First-principles data

Crystal  Symmetry  Method  Density of states within about 0.4 eV of the Fermi energy [states/eV per atom]  Spin polarization near the Fermi level [%]  Largest atomic spin magnetic moment [μB]
WCr3O8  Cmmm  PBE  0.261  75.54  2.478